## low-cristobalite SiO₂ (101) facet terminated by single silanols at 4.9/nm², surface O atom (bonded to Si, and to Mo of the adsorbate; 0.2 Å below the adsorbate-free surface's top heavy atom) beside the adsorbed product of the step O-MoCl4* + H2O → O-MoCl3(OH)* + HCl (earlier: MoCl5 binds at O-H and loses Cl as HCl), adsorbed at an areal density of 0.61/nm²
r²SCAN ΔSCF on r²SCAN+rVV10 geometries results
remark: its lab check passed, but had no case like this; the product may have lower forms
core-level O 1s binding energy (from the vacuum level of the adsorbate-free surface, calibrated to one measured line): 538.33 eV
core-level O 1s binding-energy shift (relative to the substrate's own line): 0.35 eV
initial-state part of the O 1s shift (relative to the substrate's own line): 1.56 eV
final-state (screening) part of the O 1s shift (relative to the substrate's own line): -1.21 eV